Compound & Symmetry & System & Method & Remark & Result \\
\hline
Cl1 F2 Ge1 Rb1 & No. 11 & - & PBEsol & - & Debye temperature from elastic constants 138.0 K \\
Co1 Fe4 Ge2 Ir1 & No. 115 & Si on the Ge site, 1 of 8 replaced & PBEsol+DMFT & - & maximum long-time d-shell magnetic moment in the paramagnetic phase 2.546 μB; max. instantaneous d moment 2.748 μB \\
Ba2 Ca1 S3 & No. 71 & (001) face, 13.0 Å thin film & HSE06 & - & IP 4.2 eV \\
Al1 N4 Nb1 W2 & No. 6 & neutral vacancy on the N sublattice (site 2 of 4), relative to the pure elements, supercell of 32 atoms & rev-vdW-DF2 & doubtful: it includes the strain energy of another functional's geometry & E_form 1.5 eV \\
Co1 Mo1 Ni2 Si5 & No. 44 & (010) face, 3.8 Å thin film & optPBE-vdW & - & work function Φ 4.8 eV \\
Ga1 I2 & No. 5 & (100) face, 8.2 Å thin film & HSE06 & - & IP 6.9 eV \\
As2 Ga1 In1 & No. 26 & (010) face, 21.6 Å thin film & r2SCAN & - & IP 4.9 eV \\
C1 Hf3 N2 Nb1 & No. 107 & (100) face, 4.5 Å thin film & HSE06 & - & work function Φ 2.8 eV \\
Ag1 Ba1 Ga1 Mg1 & No. 160 & - & TM & - & calculated Eg 0.0 eV \\
Au1 Cr1 Pd2 & No. 123 & - & PBEsol+DMFT & - & maximum long-time d-shell magnetic moment in the paramagnetic phase 4.304 μB; max. instantaneous d moment 4.396 μB \\
Co1 Ga5 Ir6 & No. 71 & (001) face, 6.4 Å thin film & PBEsol+DMFT & - & calculated Eg 0.0 eV \\
Cr1 Mn1 O6 Y2 & No. 14 & (010) face, 11.3 Å thin film & PBEsol & not the ground state & surface energy per unit area 1.2 J/m² \\